Compound	Symmetry	Theory	Magnetic moment [μB per atom]
Al2VO4(PO4)	P2221	r2SCAN+U	0.00
Hg3AsS4Cl	P63mc	r2SCAN+rVV10	0.00
Rh3Zn5	#65	r2SCAN+rVV10	0.00
Ta2VPt	#40	PBE	0.14
full-Heusler Ni2ZrIn	-	PBE	0.00
NaAgC2	#187	r2SCAN	0.00
yttrium orthoaluminate perovskite	-	r2SCAN+rVV10	0.00
Ti7Fe9Al2	#166	r2SCAN	0.59
SrAgSF	#129	r2SCAN	0.00
BaSbS	#129	r2SCAN	0.00
KNa2Ag3As2	#166	r2SCAN	0.00
BaZrN2	P4/nmm	r2SCAN	0.00
Na3Al2F9	R-3m	r2SCAN	0.00
KFe4S5	#12	r2SCAN	0.00
NaAlTe2	I4/mcm	r2SCAN	0.00
Tl3CrO4	#42	r2SCAN+U	0.12
Tl2FeSe2	C2/m	r2SCAN+rVV10	0.00
Sr3Ru2Tc2O12	#81	r2SCAN	0.00
NbTeSe	#186	LDA	0.00
V3MnOs2Be2	#5	r2SCAN	0.08
BaAg	Pnma	r2SCAN	0.00
Zn3Sn2ON4	#9	r2SCAN	0.00
(H3O)Br·H2O	#8	r2SCAN+rVV10	0.00
α-GaAsO4	P3121	PBE	0.00